Calculated properties

Within WC, AuCuSnBi [P3m1] is found to have a density of states N(E) averaged over approximately E$_{F}$ ± 0.2 eV of 0.446 states/eV per atom and a mean Fermi velocity ⟨v$_{F}$⟩ of 8.074 10⁵ m/s.